hybrid DFT (HSE06) predicts that Mg<sub>3</sub>CaAs<sub>2</sub>N<sub>6</sub> in P1 (remark: doubtful: it includes the strain energy of another functional's geometry) has an energy of mixing from Mg2AsN3 and Ca2AsN3 in the Cmc21 structure of 16.98 meV/atom.